Relaxed structures from a DFT study of an As vacancy near the interface of Al2O3 on As-terminated In0.5Ga0.5As(001)

They can include metastable forms and reference structures, such as a clean host or a free molecule. Learned potentials proposed many of the starting structures, and made any amorphous part.

A periodic cell (Al58As55Ga24H4In24O81, charge -4, net moment 1 μB), relaxed in r2SCAN:
246
Lattice="11.849 0 0 0 11.7451 0 -0.5169 -0.4714 31.2563" pbc="T T T"
As 4.03 4.705 0.133
As 0.99 0.652 0.257
As 8.174 7.626 0.277
As 8.464 1.778 0.4
As 10.634 4.658 0.395
H 5.238 5.571 0.437
As 0.617 6.37 0.487
As 3.556 9.314 0.609
As 9.71 9.537 0.656
In 6.008 2.654 1.294
In 5.866 8.63 1.547
In 11.793 2.611 1.612
Ga 2.753 11.416 1.623
Ga 8.753 11.554 1.813
Ga 2.618 5.649 1.869
Ga 9.03 5.77 1.871
In 11.765 8.467 1.911
As 4.282 1.252 2.908
As 7.401 4.202 3.007
As 4.239 7.082 3.15
As 7.351 10.044 3.223
As 10.221 1.208 3.257
As 1.472 4.008 3.275
As 1.482 10.015 3.289
As 10.184 7.132 3.51
Ga 2.967 2.612 4.597
Ga 8.739 2.698 4.561
In 5.788 5.548 4.602
In 5.725 11.563 4.596
Ga 2.887 8.522 4.662
In -0.071 5.505 4.787
Ga 8.709 8.594 4.776
In 11.731 11.453 4.766
As 1.569 1.181 6.118
As 7.384 1.232 6.069
As 4.255 4.072 6.124
As 10.074 4.079 6.146
As 7.339 7.045 6.126
As 1.529 7.058 6.147
As 4.215 10.028 6.113
As 10.111 10.011 6.213
In -0.106 2.618 7.571
In 5.822 2.631 7.644
Ga 2.87 5.557 7.572
Ga 8.729 5.591 7.596
In -0.112 8.495 7.636
In 5.776 8.531 7.61
Ga 2.863 11.447 7.624
Ga 8.737 11.514 7.583
As 10.131 1.175 9.049
As 1.483 4.117 9.016
As 7.395 10.019 9.023
As 4.222 1.149 9.101
As 7.378 4.148 9.095
As 4.198 7.017 9.055
As 10.114 7.018 9.067
As 1.489 9.983 9.084
Ga 2.824 2.65 10.513
Ga 8.77 2.659 10.517
In -0.131 5.529 10.537
Ga 2.831 8.457 10.542
Ga 8.747 8.544 10.499
In 5.746 5.575 10.615
In 5.836 11.431 10.585
In -0.126 11.453 10.556
As 1.439 1.244 11.985
As 7.435 1.198 11.98
As 10.165 4.04 11.998
As 1.445 6.996 12.008
As 7.376 7.1 11.974
As 4.246 9.885 11.975
As 10.144 9.944 11.977
As 4.164 4.038 12.051
Ga 2.836 11.42 13.288
Ga 8.907 -0.196 13.432
Ga 8.74 5.545 13.354
Ga 2.732 5.472 13.516
In -0.134 8.478 13.512
In -0.22 2.538 13.645
In 5.841 2.598 13.576
In 5.8 8.473 13.613
As 4.151 1.056 14.803
Ga 7.18 4.406 14.805
As 10.013 6.989 14.845
As 1.458 10.11 14.777
As 7.459 10.153 14.836
As 4.094 6.906 14.969
As 9.964 1.214 15.132
As 1.326 4.093 15.132
Ga 2.894 8.728 16.215
Ga 8.82 8.663 16.267
Ga 2.672 2.307 16.356
In 5.756 11.457 16.41
In -0.161 11.437 16.484
In 5.806 5.621 16.624
In 11.466 5.644 16.588
H 7.47 2.486 17.245
As 0.783 7.875 17.452
As 6.593 7.964 17.541
As 4.246 3.611 17.716
As 2.022 0.453 17.813
As 4.633 9.527 17.809
As 10.667 9.368 17.86
As 7.337 1.197 18.02
As 9.921 4.535 18.409
H 1.117 7.636 18.913
Al 5.281 1.941 19.179
Al 2.959 3.911 19.622
O 9.652 -0.248 19.822
O 1.389 4.749 19.813
O 4.697 0.495 19.943
Al -0.195 3.836 19.925
O 6.893 6.014 19.91
Al 6.896 7.948 19.939
O -0.022 2.028 19.96
Al 8.675 5.839 20.022
Al 1.553 1.122 20.112
O 6.893 9.735 20.186
Al 10.43 1.092 20.508
O 8.734 7.626 20.476
Al 7.519 1.852 20.617
O 9.202 2.394 20.588
O 6.076 2.92 20.577
O 3.817 5.227 20.592
Al 8.318 10.736 20.556
Al 5.62 10.986 20.646
O 2.533 2.547 20.74
Al 5.457 5.848 20.91
O 7.145 0.206 21.146
Al 2.118 5.918 21.064
O 5.414 7.627 21.118
O 1.098 -0.077 21.305
O 2.597 7.607 21.442
O 0.361 6.446 21.645
O 11.172 3.844 21.723
O 8.753 5.061 21.67
Al 9.808 8.349 21.731
O -0.34 8.953 21.903
Al 9.324 3.424 22.04
Al 4.099 8.441 22.017
O 9.091 9.966 21.957
O 4.641 10.208 21.992
O 10.496 0.826 22.318
Al 5.986 3.384 22.357
O 6.209 5.197 22.426
Al 1.039 7.898 22.449
Al 0.601 10.468 22.413
O 7.663 2.561 22.483
Al 2.651 3.142 22.453
O 1.994 4.8 22.506
O 4.349 2.844 22.698
Al 0.215 5.044 22.671
Al 7.884 5.99 22.952
O 9.264 7.26 23.048
O 1.868 9.448 23.095
Al 9.697 11.021 23.242
Al 11.383 2.004 23.328
O 1.238 2.512 23.33
Al 4.724 11.109 23.592
O 9.945 3.032 23.724
O 4.08 7.816 23.726
O 5.817 0.83 23.815
O 11.366 10.825 23.862
O 8.413 0.18 24.034
Al 7.365 1.637 24.046
O 3.457 0.626 24.146
O 1.232 7.284 24.135
O 7.052 7.184 24.211
O 6.206 3.183 24.317
O 11.396 5.203 24.328
Al 4.551 2.102 24.42
O 8.277 4.964 24.43
O 6.071 10.097 24.352
Al 8.749 7.848 24.65
Al 2.546 8.616 24.592
O 8.988 9.571 24.581
O 3.182 3.387 24.811
Al 5.37 7.253 24.781
Al 9.905 4.362 24.915
O 3.707 10.063 24.856
O -0.071 1.568 25.031
Al 7.637 10.588 24.952
Al 6.667 4.647 25.143
Al 1.541 2.555 25.195
O 5.133 5.545 25.303
Al -0.151 -0.125 25.401
Al 0.839 5.995 25.378
Al 2.961 -0.187 25.679
O 7.815 1.704 25.907
Al 3.607 4.712 25.875
O 2.523 6.034 25.992
O 9.485 7.091 26.002
Al 5.255 9.937 25.973
O 1.303 10.851 25.955
O 0.938 3.913 26.201
O 2.37 1.401 26.32
O 4.903 2.095 26.31
O 5.284 8.175 26.303
O 2.192 8.553 26.348
O 10.295 0.143 26.485
O 9.813 3.534 26.467
Al 9.467 1.746 26.618
O 7.03 10.353 26.593
O 6.804 4.131 26.8
Al 6.504 2.372 26.907
O 0.275 6.767 26.89
O 4.363 11.213 26.87
Al 10.591 7.618 27.218
O 11.111 9.323 27.277
Al 1.097 9.666 27.356
Al 3.438 2.145 27.527
O 3.392 3.966 27.532
Al 2.117 7.095 27.489
Al 1.109 3.797 27.961
Al 5.198 7.716 28.039
Al 10.575 10.9 27.976
Al 9.667 3.785 28.328
O 3.806 6.664 28.278
Al 7.614 10.133 28.258
O 9.318 2.02 28.384
Al 6.732 4.925 28.367
O 6.57 6.661 28.395
O 0.409 11.22 28.383
O 8.286 8.577 28.452
Al 4.699 -0.417 28.63
O 1.752 2.231 28.625
O 6.822 2.167 28.63
O 11.333 4.214 28.651
O 1.633 5.456 28.696
O 1.726 8.548 28.68
O 8.998 11.196 28.684
O 8.446 5.003 28.771
O 10.313 6.868 28.827
O 4.691 9.264 28.755
O 4.366 1.435 28.882
Al 3.566 5.048 29.032
O 6.487 11.303 29.012
Al 8.404 6.945 29.085
O 5.347 4.261 29.202
O 2.934 11.11 29.181
Al 7.978 0.888 29.278
Al -0.114 5.836 29.329
Al 1.508 0.543 29.352
Al 3.051 9.347 29.578
Al 5.449 2.53 29.784
H 9.569 9.34 30.481

A periodic cell (Al58As55Ga24H4In24O81, charge -1), relaxed in r2SCAN:
246
Lattice="11.849 0 0 0 11.7451 0 -0.5169 -0.4714 31.2563" pbc="T T T"
As 0.938 0.729 0.23
As 4.135 4.694 0.223
As 7.951 2.074 0.254
As 8.111 7.72 0.258
As 10.624 4.793 0.387
H 5.24 5.712 0.458
As 0.638 6.468 0.463
As 3.479 9.346 0.641
As 9.595 9.681 0.64
In 11.792 2.733 1.565
In 5.797 8.694 1.554
Ga 2.649 11.451 1.608
Ga 8.515 -0.016 1.732
In 5.718 2.914 1.676
Ga 8.997 5.909 1.849
Ga 2.594 5.691 1.886
In 11.685 8.569 1.868
As 4.107 1.275 3.015
As 10.077 1.353 3.106
As 7.38 4.392 3.11
As 4.171 7.157 3.169
As 7.254 10.146 3.208
As 1.407 4.088 3.296
As 1.384 10.095 3.291
As 10.129 7.252 3.51
Ga 8.679 2.797 4.56
In 5.652 11.626 4.639
Ga 2.84 2.687 4.667
In 5.704 5.689 4.681
Ga 2.799 8.6 4.658
In 11.578 11.577 4.657
In 11.707 5.607 4.775
Ga 8.644 8.716 4.763
As 1.416 1.243 6.119
As 7.322 1.327 6.066
As 4.176 4.152 6.149
As 10.015 4.176 6.148
As 4.122 10.099 6.129
As 1.459 7.138 6.155
As 7.279 7.191 6.161
As 10.038 10.138 6.199
In 5.759 2.715 7.641
In 11.655 2.712 7.592
Ga 2.803 5.643 7.577
Ga 8.665 5.694 7.586
In 11.665 8.601 7.602
Ga 2.751 11.519 7.608
Ga 8.666 11.625 7.585
In 5.703 8.656 7.651
As 1.421 4.198 9.025
As 4.144 1.225 9.079
As 10.053 1.267 9.079
As 7.323 4.232 9.084
As 4.137 7.096 9.063
As 10.049 7.129 9.053
As 1.412 10.055 9.089
As 7.332 10.156 9.064
Ga 2.744 2.699 10.488
Ga 8.714 2.78 10.524
In 11.654 5.636 10.509
Ga 2.766 8.53 10.529
Ga 8.695 8.652 10.491
In 5.708 5.661 10.59
In 11.656 11.532 10.551
In 5.743 11.556 10.617
As 1.381 1.308 11.987
As 4.095 4.13 12.018
As 10.14 4.122 12.001
As 1.374 7.076 11.998
As 7.333 7.183 11.953
As 4.188 9.95 11.971
As 10.08 10.04 11.989
As 7.401 1.333 12.05
Ga 8.75 5.68 13.312
Ga 2.753 11.452 13.265
Ga 8.845 -0.138 13.48
Ga 2.623 5.507 13.482
In -0.196 8.549 13.503
In 5.576 2.576 13.551
In 5.763 8.545 13.585
In 11.582 2.596 13.651
Ga 7.154 4.446 14.644
As 1.403 10.152 14.785
As 7.419 10.173 14.847
As 4.079 0.989 14.861
As 4.003 6.968 14.87
As 10.02 7.023 14.87
As 1.292 4.124 15.14
As 9.944 1.259 15.159
Ga 8.801 8.678 16.245
Ga 2.84 8.755 16.221
Ga 2.595 2.299 16.343
In 5.757 11.442 16.475
In -0.209 11.459 16.518
In 5.472 5.611 16.612
In 11.452 5.65 16.633
H 7.38 2.493 17.187
As 0.755 7.894 17.464
As 6.618 7.872 17.492
As 4.231 3.501 17.708
As 2.024 0.435 17.82
As 4.64 9.439 17.791
As 10.629 9.38 17.867
As 7.394 1.201 17.971
As 9.938 4.468 18.391
H 1.102 7.689 18.925
Al 5.344 1.87 19.193
Al 2.994 3.868 19.66
O 9.673 -0.264 19.784
O 1.429 4.711 19.804
O 4.737 0.412 19.897
Al -0.155 3.798 19.923
O 6.91 5.972 19.887
Al 6.928 7.897 19.931
O 0.022 1.989 19.958
Al 8.693 5.788 20.006
Al 1.591 1.088 20.149
O 6.931 9.69 20.131
O 8.767 7.575 20.446
Al 10.472 1.048 20.507
Al 8.363 10.685 20.529
Al 7.575 1.818 20.649
O 9.253 2.359 20.577
O 6.111 2.858 20.568
O 3.858 5.188 20.581
Al 5.667 10.935 20.652
O 2.578 2.502 20.764
Al 5.492 5.812 20.919
O 7.188 0.158 21.114
Al 2.153 5.877 21.077
O 5.456 7.591 21.115
O 1.142 -0.134 21.303
O 2.638 7.56 21.449
O 8.778 5.013 21.643
O 11.206 3.837 21.697
O 0.407 6.4 21.66
Al 9.852 8.291 21.71
O -0.298 8.902 21.905
O 9.136 9.91 21.92
Al 9.387 3.394 22.03
Al 4.136 8.398 22.027
O 4.689 10.161 21.989
O 10.536 0.765 22.308
Al 6.026 3.336 22.36
O 6.251 5.148 22.421
Al 0.65 10.414 22.418
O 7.709 2.517 22.464
Al 2.688 3.091 22.502
O 2.038 4.747 22.507
Al 1.079 7.848 22.471
O 4.395 2.789 22.691
Al 0.262 4.993 22.685
Al 7.932 5.941 22.938
O 9.299 7.207 23.024
O 1.915 9.396 23.104
Al 9.741 10.937 23.232
O 1.255 2.452 23.346
Al 11.412 1.916 23.357
Al 4.769 11.053 23.597
O 10.002 2.987 23.71
O 4.123 7.775 23.732
O 5.867 0.777 23.789
O 11.414 10.779 23.861
O 8.45 0.103 23.993
Al 7.428 1.571 24.011
O 3.5 0.566 24.146
O 7.099 7.114 24.23
O 1.266 7.24 24.165
O 6.255 3.134 24.318
O -0.393 5.146 24.349
Al 4.593 2.037 24.404
O 8.331 4.909 24.401
O 6.113 10.034 24.354
Al 8.808 7.784 24.641
Al 2.591 8.57 24.606
O 9.039 9.508 24.555
O 3.207 3.328 24.786
Al 5.411 7.218 24.791
Al 9.951 4.316 24.911
O 3.754 10.011 24.87
Al 7.686 10.525 24.935
O -0.051 1.505 25.067
Al 6.704 4.639 25.097
Al 1.576 2.492 25.22
O 5.153 5.504 25.267
Al -0.112 -0.2 25.415
Al 0.876 5.953 25.414
Al 3.008 -0.242 25.69
O 7.922 1.681 25.83
Al 3.65 4.651 25.857
O 2.561 5.967 26.022
O 9.575 7.026 25.975
Al 5.305 9.889 25.982
O 1.35 10.788 25.964
O 0.993 3.836 26.243
O 2.424 1.343 26.337
O 4.949 2.01 26.271
O 5.329 8.127 26.328
O 2.242 8.487 26.364
O 10.331 0.066 26.499
O 9.87 3.495 26.467
Al 9.552 1.699 26.598
O 7.091 10.318 26.584
Al 6.57 2.354 26.753
O 6.83 4.121 26.758
O 4.406 11.149 26.893
O 0.327 6.683 26.978
Al 10.626 7.572 27.232
O 11.163 9.267 27.292
Al 1.148 9.602 27.366
Al 3.527 2.077 27.529
O 3.53 3.896 27.515
Al 2.193 7.036 27.512
Al 1.139 3.713 27.997
Al 10.629 10.846 27.995
Al 5.241 7.663 28.065
Al 7.675 10.076 28.244
Al 9.714 3.74 28.311
O 3.868 6.583 28.32
O 9.402 1.963 28.383
O 6.914 2.074 28.435
Al 6.778 4.863 28.35
O 6.611 6.6 28.415
O 8.347 8.517 28.407
O 0.466 11.159 28.4
O 1.841 2.18 28.647
Al 4.756 11.263 28.648
O 11.373 4.164 28.676
O 1.723 5.333 28.744
O 1.782 8.485 28.696
O 9.052 11.146 28.724
O 8.485 4.944 28.764
O 10.333 6.818 28.835
O 4.726 9.203 28.801
O 4.458 1.379 28.913
Al 3.644 4.935 29.017
O 6.549 11.233 29.013
Al 8.436 6.895 29.074
Al 8.018 0.85 29.197
O 2.985 11.076 29.209
O 5.455 4.143 29.258
Al -0.055 5.811 29.274
Al 1.558 0.5 29.35
Al 3.082 9.312 29.599
Al 5.681 2.39 29.701
H 9.49 9.416 30.464

A periodic cell (Al58As55Ga24H4In24O81, charge -3), relaxed in r2SCAN:
246
Lattice="11.849 0 0 0 11.7451 0 -0.5169 -0.4714 31.2563" pbc="T T T"
As 0.936 0.691 0.229
As 7.966 2.058 0.233
As 4.138 4.667 0.215
As 8.128 7.706 0.255
As 10.637 4.753 0.391
H 5.244 5.681 0.457
As 0.65 6.434 0.496
As 3.475 9.3 0.632
As 9.619 9.661 0.636
In 11.8 2.692 1.581
In 5.796 8.665 1.564
Ga 2.649 11.406 1.612
In 5.731 2.867 1.672
Ga 8.533 11.702 1.733
Ga 9.005 5.867 1.847
Ga 2.614 5.649 1.906
In 11.692 8.538 1.893
As 4.123 1.225 3.009
As 10.093 1.307 3.115
As 7.392 4.343 3.102
As 4.193 7.114 3.177
As 7.275 10.109 3.205
As 1.427 4.041 3.305
As 1.402 10.056 3.305
As 10.14 7.199 3.511
Ga 8.694 2.747 4.577
Ga 2.862 2.635 4.681
In 5.725 5.633 4.693
Ga 2.819 8.556 4.678
In 11.596 11.532 4.682
In 5.672 11.583 4.654
In 11.725 5.562 4.797
Ga 8.661 8.659 4.778
As 1.447 1.192 6.125
As 7.347 1.273 6.08
As 4.152 10.045 6.137
As 4.203 4.095 6.156
As 10.039 4.116 6.154
As 1.483 7.09 6.168
As 7.307 7.12 6.162
As 10.064 10.073 6.204
In 11.689 2.66 7.614
Ga 2.828 5.589 7.603
Ga 8.691 5.625 7.616
In 11.691 8.548 7.642
Ga 2.788 11.471 7.632
Ga 8.694 11.548 7.61
In 5.792 2.666 7.674
In 5.73 8.58 7.66
As 1.45 4.145 9.039
As 4.181 1.168 9.093
As 10.088 1.202 9.075
As 7.351 4.181 9.119
As 4.168 7.037 9.082
As 10.084 7.052 9.073
As 1.449 10.005 9.107
As 7.368 10.048 9.059
Ga 2.809 2.677 10.524
Ga 8.714 8.547 10.538
Ga 8.742 2.686 10.551
In -0.16 5.566 10.557
Ga 2.807 8.479 10.569
In -0.16 11.481 10.581
In 5.8 11.466 10.606
In 5.726 5.607 10.655
As 7.404 1.225 12.004
As 1.444 1.253 11.985
As 10.158 4.059 12.018
As 1.43 7.013 12.03
As 7.364 7.097 12.037
As 4.237 9.896 11.994
As 10.122 9.957 11.992
As 4.149 4.055 12.074
Ga 2.833 11.434 13.305
Ga 8.887 -0.184 13.444
Ga 8.725 5.514 13.423
Ga 2.737 5.505 13.546
In -0.149 8.495 13.527
In -0.178 2.569 13.637
In 5.803 2.605 13.613
In 5.798 8.509 13.664
As 4.157 1.024 14.836
As 1.466 10.107 14.788
Ga 7.205 4.318 14.907
As 10.006 7.005 14.863
As 7.448 10.198 14.889
As 4.093 6.934 15.019
As 9.998 1.242 15.092
As 1.357 4.111 15.162
Ga 8.818 8.682 16.282
Ga 2.911 8.768 16.268
Ga 2.705 2.306 16.37
In -0.173 11.436 16.447
In 5.825 -0.182 16.535
In 5.831 5.636 16.644
In 11.493 5.682 16.582
As 0.786 7.912 17.485
H 8.554 0.906 17.551
As 7.299 1.758 17.616
As 6.604 7.979 17.572
As 2.024 0.424 17.778
As 4.397 3.467 17.76
As 10.662 9.399 17.872
As 4.672 9.57 17.859
As 9.94 4.556 18.381
H 1.1 7.66 18.95
Al 2.955 4.094 19.444
O 9.626 -0.161 19.731
O 1.388 4.788 19.809
O 0.019 2.079 19.931
Al 4.602 2.063 19.854
Al -0.2 3.888 19.912
O 6.937 5.984 19.919
Al 1.548 1.095 20.039
Al 8.723 5.827 20.035
Al 6.939 7.917 19.963
O 4.542 0.398 20.101
Al 7.451 1.835 20.068
O 6.935 9.695 20.219
Al 10.385 1.205 20.39
O 9.099 2.435 20.511
O 3.832 5.282 20.531
O 8.765 7.615 20.503
Al 8.328 10.763 20.482
O 2.799 2.562 20.592
O 6.044 2.851 20.634
Al 5.634 10.931 20.609
O 7.135 0.27 20.915
Al 5.5 5.812 20.914
Al 2.146 5.945 21.078
O 5.468 7.584 21.153
O 1.116 -0.051 21.281
O 2.623 7.622 21.456
O 11.215 3.811 21.717
O 8.802 5.029 21.663
O 0.4 6.433 21.676
Al 9.8 8.373 21.775
O -0.324 8.945 21.889
O 9.131 10.037 21.916
Al 4.152 8.412 22.029
O 4.703 10.155 22.002
Al 9.283 3.356 22.054
O 10.497 0.964 22.209
Al 2.743 3.164 22.43
Al 6.094 3.311 22.41
O 6.244 5.14 22.428
Al 0.641 10.463 22.367
O 2.055 4.795 22.478
Al 1.057 7.909 22.452
O 7.743 2.586 22.63
O 4.415 2.79 22.669
Al 0.261 5.012 22.675
Al 7.918 5.933 22.937
Al 9.772 11.241 23.029
O 9.239 7.243 23.06
O 1.888 9.466 23.091
Al 11.463 2.079 23.248
O 1.33 2.497 23.246
Al 4.781 11.073 23.585
O 10.043 3.062 23.733
O 4.093 7.794 23.738
O 5.87 0.798 23.794
O 11.35 10.873 23.751
O 8.464 0.081 24.009
Al 7.433 1.565 24.047
O 3.503 0.586 24.143
O 1.249 7.331 24.148
O -0.364 5.192 24.347
O 7.051 7.037 24.303
O 6.12 10.046 24.347
Al 4.589 2.058 24.418
O 6.181 3.166 24.388
O 8.318 4.914 24.406
Al 2.577 8.633 24.587
Al 8.769 7.689 24.731
O 3.213 3.337 24.784
Al 5.359 7.224 24.816
O 9.005 9.375 24.771
O 0.015 1.523 24.925
Al 9.953 4.385 24.935
O 3.757 10.037 24.855
Al 7.719 10.466 24.934
Al 6.673 4.701 25.097
Al 1.598 2.484 25.185
Al -0.122 -0.155 25.321
O 5.093 5.523 25.305
Al 0.85 6.078 25.375
Al 2.995 -0.234 25.676
O 7.913 1.701 25.837
Al 3.606 4.655 25.871
O 1.314 10.783 25.893
O 2.51 5.969 26.008
O 9.6 6.856 26.002
Al 5.309 9.918 25.976
O 2.412 1.333 26.338
O 4.927 2 26.295
O 0.986 3.762 26.254
O 5.308 8.155 26.337
O 2.248 8.506 26.35
O 10.375 0.145 26.464
O 9.864 3.525 26.479
Al 9.535 1.74 26.601
O 7.056 10.359 26.583
Al 6.548 2.397 26.732
O 6.82 4.162 26.76
O 4.375 11.142 26.902
O 0.321 6.739 26.954
Al 10.598 7.567 27.246
O 11.139 9.272 27.265
Al 1.126 9.61 27.33
Al 3.509 2.068 27.54
O 3.503 3.895 27.525
Al 2.166 7.049 27.505
Al 10.633 10.871 27.935
Al 1.126 3.698 27.992
Al 5.214 7.675 28.066
Al 7.682 10.071 28.214
Al 9.702 3.758 28.321
O 3.845 6.585 28.305
O 9.387 1.98 28.384
O 6.898 2.077 28.413
Al 6.765 4.892 28.353
O 6.593 6.627 28.428
O 8.382 8.507 28.35
O 0.473 11.158 28.365
O 1.837 2.169 28.66
O 11.366 4.158 28.689
O 1.699 5.339 28.741
O 1.764 8.502 28.676
O 9.052 11.158 28.663
Al 4.751 11.258 28.653
O 8.472 4.965 28.774
O 4.71 9.207 28.815
O 4.453 1.375 28.924
O 10.348 6.815 28.859
Al 3.621 4.939 29.019
O 6.552 11.215 29.014
Al 8.44 6.904 29.085
Al 8.002 0.849 29.172
O 2.98 11.078 29.227
O 5.447 4.151 29.25
Al -0.062 5.788 29.327
Al 1.55 0.489 29.352
Al 3.06 9.314 29.599
Al 5.679 2.397 29.693
H 9.528 9.394 30.461

A periodic cell (Al58As55Ga24H4In24O81, charge -3), relaxed in r2SCAN:
246
Lattice="11.849 0 0 0 11.7451 0 -0.5169 -0.4714 31.2563" pbc="T T T"
As 0.919 0.772 0.216
As 7.928 2.098 0.222
As 4.121 4.734 0.216
As 8.092 7.755 0.242
As 10.617 4.844 0.393
H 5.23 5.751 0.433
As 0.633 6.519 0.48
As 3.456 9.386 0.631
As 9.575 9.719 0.63
In 11.775 2.775 1.574
In 5.768 8.732 1.571
Ga 2.625 11.494 1.608
Ga 8.501 0.025 1.737
In 5.701 2.953 1.681
Ga 8.974 5.957 1.849
Ga 2.588 5.737 1.898
In 11.66 8.623 1.885
As 4.081 1.322 3.014
As 10.054 1.401 3.111
As 7.354 4.444 3.102
As 4.154 7.203 3.185
As 7.231 10.198 3.208
As 1.39 4.138 3.3
As 1.363 10.152 3.297
As 10.102 7.3 3.512
Ga 8.651 2.856 4.575
In 5.628 -0.064 4.656
Ga 2.818 2.741 4.689
In 5.685 5.731 4.71
Ga 2.775 8.658 4.68
In 11.557 11.632 4.684
In 11.685 5.66 4.795
Ga 8.623 8.768 4.783
As 1.388 1.311 6.132
As 7.285 1.4 6.074
As 4.094 10.161 6.14
As 4.143 4.208 6.173
As 9.978 4.243 6.155
As 1.425 7.205 6.167
As 7.252 7.248 6.172
As 10.007 10.197 6.215
Ga 8.63 -0.05 7.607
In 11.618 2.785 7.615
Ga 2.76 5.713 7.617
Ga 8.636 5.764 7.63
In 11.635 8.663 7.647
Ga 2.729 11.593 7.639
In 5.727 2.779 7.694
In 5.674 8.714 7.677
As 1.348 4.283 9.049
As 4.103 1.292 9.118
As 10.014 1.344 9.092
As 7.301 4.302 9.121
As 4.1 7.17 9.081
As 10.012 7.206 9.099
As 1.379 10.138 9.108
As 7.286 10.237 9.065
Ga 2.699 2.803 10.521
Ga 8.65 8.766 10.531
In 11.616 -0.13 10.579
Ga 8.68 2.83 10.59
In 5.669 5.732 10.635
In 11.589 5.697 10.599
Ga 2.733 8.614 10.571
In 5.722 -0.126 10.672
As 1.325 1.389 12.017
As 4.009 4.234 12.01
As 1.328 7.179 12.023
As 7.269 7.322 11.951
As 4.153 10.021 12.017
As 7.287 1.452 12.085
As 10.022 4.235 12.108
As 10.033 10.174 12.05
Ga 2.714 11.531 13.312
Ga 8.579 5.845 13.401
Ga 8.707 -0.007 13.514
Ga 2.711 5.74 13.545
In 11.623 8.66 13.547
In 5.574 2.861 13.621
In -0.226 2.783 13.692
In 5.674 8.551 13.687
As 4.049 1.146 14.801
As 1.464 10.143 14.838
As 9.958 7.167 14.894
As 7.436 10.205 14.876
In 7.229 4.433 15.108
As 4.236 6.814 15.09
As 10.08 1.285 15.228
As 1.413 4.201 15.169
Ga 2.987 8.665 16.199
In 5.636 11.456 16.309
Ga 2.753 2.385 16.502
In 11.526 5.75 16.461
Ga 8.721 8.719 16.452
In -0.082 11.403 16.623
Ga 8.698 2.944 16.689
As 6.577 7.782 17.401
As 0.818 7.904 17.476
As 4.468 3.63 17.723
As 2.086 0.464 17.842
As 4.754 9.495 17.809
As 7.271 1.296 17.902
As 10.696 9.372 17.962
H 8.103 0.061 18.155
As 10.065 4.508 18.333
H 1.141 7.554 18.919
Al 5.202 1.909 19.265
Al 3.045 3.832 19.571
O 9.638 -0.28 19.784
O 1.455 4.668 19.769
Al 6.922 7.863 19.799
Al -0.093 3.728 19.903
O 6.919 5.915 19.855
O 4.715 0.417 19.958
O 0.012 1.935 19.957
Al 8.672 5.737 19.965
Al 1.605 1.048 20.129
O 6.945 9.63 20.167
O 8.808 7.507 20.391
Al 10.459 1.016 20.502
O 9.229 2.326 20.544
Al 8.344 10.646 20.538
Al 7.543 1.774 20.639
O 6.106 2.834 20.594
O 3.855 5.142 20.602
Al 5.641 10.863 20.576
O 2.57 2.488 20.737
Al 5.494 5.772 20.863
Al 2.17 5.833 21.041
O 7.165 0.117 21.103
O 5.454 7.544 21.063
O 1.137 -0.14 21.322
O 2.64 7.525 21.429
O 8.793 4.975 21.607
O 0.402 6.372 21.618
O 11.212 3.801 21.663
Al 9.863 8.251 21.652
O -0.293 8.872 21.885
O 9.151 9.87 21.908
Al 9.385 3.354 22
Al 4.154 8.352 21.98
O 4.68 10.118 21.962
O 10.521 0.743 22.301
Al 2.683 3.076 22.446
Al 6.023 3.321 22.359
O 6.261 5.129 22.398
Al 1.088 7.819 22.428
Al 0.644 10.384 22.402
O 7.714 2.487 22.462
O 2.024 4.728 22.494
Al 0.254 4.974 22.649
O 4.386 2.78 22.692
Al 7.932 5.914 22.89
O 9.288 7.185 22.989
O 1.907 9.372 23.086
Al 9.735 10.902 23.218
Al 11.424 1.895 23.327
O 1.266 2.433 23.328
Al 4.761 11.03 23.556
O 10.015 2.968 23.683
O 4.124 7.755 23.705
O 5.858 0.757 23.792
O 11.404 10.748 23.849
O 8.443 0.072 23.981
Al 7.423 1.544 23.996
O 3.493 0.547 24.125
O 1.274 7.214 24.126
O 7.096 7.079 24.22
O 6.253 3.121 24.311
O -0.398 5.134 24.316
O 6.103 10.006 24.328
Al 4.58 2.022 24.392
O 8.336 4.888 24.364
O 9.028 9.478 24.544
Al 8.803 7.752 24.609
Al 2.591 8.548 24.572
O 3.206 3.313 24.796
Al 5.407 7.204 24.768
O 3.746 9.994 24.847
Al 9.952 4.298 24.878
Al 7.674 10.493 24.911
O -0.049 1.486 25.04
Al 6.705 4.642 25.065
Al 1.577 2.479 25.198
O 5.146 5.492 25.253
Al -0.118 -0.215 25.392
Al 0.874 5.944 25.371
Al 3.002 -0.258 25.666
O 7.92 1.67 25.809
Al 3.648 4.641 25.848
O 1.343 10.777 25.949
O 2.55 5.949 26.002
O 9.564 7.004 25.954
Al 5.292 9.875 25.954
O 0.975 3.816 26.223
O 2.419 1.325 26.321
O 4.941 2.002 26.261
O 5.318 8.114 26.308
O 2.232 8.472 26.335
O 9.866 3.485 26.441
O 10.327 0.056 26.478
Al 9.547 1.688 26.577
O 7.076 10.304 26.561
Al 6.565 2.356 26.721
O 6.833 4.123 26.731
O 0.319 6.684 26.918
O 4.399 11.135 26.871
Al 10.624 7.55 27.204
O 11.151 9.253 27.269
Al 1.138 9.588 27.34
Al 3.514 2.071 27.513
O 3.511 3.891 27.509
Al 2.167 7.021 27.486
Al 1.123 3.713 27.975
Al 5.222 7.655 28.045
Al 10.617 10.831 27.973
Al 7.662 10.069 28.221
Al 9.701 3.736 28.282
Al 6.768 4.862 28.327
O 3.85 6.574 28.298
O 9.392 1.959 28.359
O 6.903 2.065 28.402
O 6.597 6.597 28.4
O 8.342 8.512 28.385
O 0.45 11.146 28.385
O 1.825 2.176 28.623
Al 4.742 11.257 28.626
O 11.357 4.15 28.668
O 8.475 4.94 28.743
O 1.693 5.335 28.727
O 1.771 8.477 28.67
O 9.037 11.143 28.694
O 10.332 6.805 28.813
O 4.707 9.194 28.782
O 4.447 1.373 28.896
Al 3.628 4.932 29.009
O 6.535 11.222 28.991
Al 8.429 6.895 29.065
Al 8.004 0.848 29.178
O 5.446 4.136 29.233
O 2.967 11.073 29.179
Al 1.539 0.498 29.332
Al -0.083 5.784 29.317
Al 3.062 9.311 29.583
Al 5.677 2.385 29.679
H 9.483 9.454 30.458
